DFT results

HfTi2O6 (Pnma)
functional: HSE06
computed band gap: 4.55 eV

CsAcO2 (R-3m)
functional: r2SCAN+rVV10
energy of formation: -2.80 eV per atom

La₅Ni₂PtGa₂Si₃BrF (P3m1, No. 156)
functional: r2SCAN+rVV10
remark: the magnetic order is undecided
net moment: 0.04 μB per atom

YWN₃ (Pna2₁, No. 33)
functional: HSE06
remark: with a line 78% as strong at 116 cm⁻¹
strongest Raman line above 50 cm⁻¹ in HSE06: 764 cm⁻¹

NbSb₃₁O₄₈ (P1, No. 1)
functional: r2SCANh
volume: 17.0 Å³ per atom

SrZnAsH (P4/nmm, No. 129)
functional: r2SCAN
energy of formation: -0.79 eV per atom

ThCd₃P₂Se₂ (R3m, No. 160)
functional: r2SCAN+rVV10
net moment: 0.00 μB per atom

ScSiTe (P4/nmm, No. 129), nonmagnetic calculation
functional: r2SCAN
density: 5.16 g/cm³
cohesive energy: 4.43 eV/atom
states at Fermi level: 0.465 per eV per atom